DFT results

1. gaseous PtO, name: platinum monoxide: B2GP-PLYP-D3(BJ)//ωB97X-D3(BJ) (remark: this method's mean absolute error is over its lab check's limit) IE_ad 10.12 eV
2. gaseous PCl3, name: phosphorus trichloride: ωB97M-V//ωB97X-D3(BJ) (remark: not checked against measurements) IE_ad 9.79 eV, electron affinity (adiabatic) 1.25 eV, vertical detachment energy (VDE) of the anion 3.75 eV
3. gaseous WF3, name: tungsten trifluoride: CCSD(T)//ωB97X-D3(BJ) (remark: not checked against measurements; includes a large, rough spin-orbit shift; a ground state's spin is unsure) IE_ad 8.51 eV
4. gaseous Mg(tBu), name: (tert-butyl)magnesium: ωB97M-V//ωB97X-D3(BJ) (remark: not checked against measurements) IE_ad 6.20 eV
5. gaseous SiFI3, name: fluorotriiodosilane: r2SCAN-D4//ωB97X-D3(BJ) IE_ad 9.24 eV
6. gaseous NbO2, name: niobium dioxide: PBE0-D3(BJ)//ωB97X-D3(BJ) IE_ad 7.89 eV
7. gaseous Mo(EtCp), name: (ethylcyclopentadienyl)molybdenum: B2GP-PLYP-D3(BJ)//ωB97X-D3(BJ) (remark: not checked against measurements) adiabatic ionisation potential (AIP) for forming the rearranged cation 5.37 eV, vertical electron affinity (VEA) 0.78 eV, electron affinity (adiabatic) 0.95 eV, vertical detachment energy (VDE) of the anion 1.04 eV
8. gaseous AlCl2(OtBu), name: (tert-butoxo)dichloroaluminium: r2SCAN-D4//ωB97X-D3(BJ) (remark: not checked against measurements) IE_ad 9.32 eV, electron affinity (adiabatic) 1.03 eV, vertical detachment energy (VDE) of the anion 2.43 eV
9. gaseous Ga(CH2tBu)Cl, name: chloro(neopentyl)gallium: ωB97M-V//ωB97X-D3(BJ) (remark: not checked against measurements) IE_ad 6.55 eV
10. gaseous Al(iPr)2, name: diisopropylaluminium: r2SCAN-D4//ωB97X-D3(BJ) IE_ad 6.05 eV
11. gaseous BCl3(AsH3), name: (arsine)trichloroboron: B2GP-PLYP-D3(BJ)//ωB97X-D3(BJ) (remark: not checked against measurements; DFT may falsely share the charge between the ion's pieces) adiabatic IP (cation fragments into a weakly bound complex) 9.12 eV
12. gaseous Ir(thf), name: (tetrahydrofuran)iridium: ωB97M-V//ωB97X-D3(BJ) (remark: not checked against measurements; a ground state's spin is unsure) adiabatic ionisation potential (AIP) for forming the rearranged cation 5.32 eV
13. gaseous AlCl2, name: aluminium dichloride: PBE0-D3(BJ)//ωB97X-D3(BJ) IE_ad 7.94 eV
14. gaseous Sc(SiH3)Cl2, name: dichloro(silyl)scandium: ωB97M-V//ωB97X-D3(BJ) (remark: not checked against measurements; unsure, as CCSD(T) disagrees) adiabatic ionisation potential (AIP) for forming the rearranged cation 7.81 eV
15. gaseous ReO3Cl, name: chlorotrioxorhenium: B2GP-PLYP-D3(BJ)//ωB97X-D3(BJ) (remark: not checked against measurements) IE_ad 12.07 eV, vertical electron affinity (VEA) 1.12 eV, electron affinity (adiabatic) 1.68 eV, vertical detachment energy (VDE) of the anion 2.09 eV
16. gaseous Si(SiH3)3, name: tris(silyl)silicon: ωB97M-V//ωB97X-D3(BJ) IE_ad 7.13 eV
17. gaseous Ru(EtCp), name: (ethylcyclopentadienyl)ruthenium: r2SCAN-D4//ωB97X-D3(BJ) (remark: not checked against measurements) IE_ad 5.51 eV, vertical electron affinity (VEA) 0.61 eV
18. gaseous SiH4, name: silane: CCSD(T)//ωB97X-D3(BJ) (remark: not checked against measurements) adiabatic ionisation potential (AIP) for forming the rearranged cation 10.97 eV
19. gaseous VCl, name: vanadium monochloride: r2SCAN-D4//ωB97X-D3(BJ) (remark: not checked against measurements) IE_ad 7.57 eV, vertical electron affinity (VEA) 0.85 eV, electron affinity (adiabatic) 0.86 eV, vertical detachment energy (VDE) of the anion 0.94 eV
20. gaseous CoO2, name: cobalt dioxide: r2SCAN-D4//ωB97X-D3(BJ) (remark: not checked against measurements; a ground state's spin is unsure; lacks the spin-orbit correction) adiabatic ionisation potential (AIP) for forming the rearranged cation 9.72 eV
21. gaseous GaMe2(tBu), name: (tert-butyl)dimethylgallium: ωB97M-V//ωB97X-D3(BJ) (remark: not checked against measurements) IE_ad 7.50 eV
22. gaseous BMe(CH2tBu), name: methyl(neopentyl)boron: ωB97M-V//ωB97X-D3(BJ) (remark: not checked against measurements) IE_ad 5.62 eV
23. gaseous Se(NEtMe), name: (ethylmethylamido)selenium: ωB97M-V//ωB97X-D3(BJ) (remark: not checked against measurements) IE_ad 7.62 eV
24. gaseous SiI, name: iodosilylidyne radical: B2GP-PLYP-D3(BJ)//ωB97X-D3(BJ) IE_ad 7.15 eV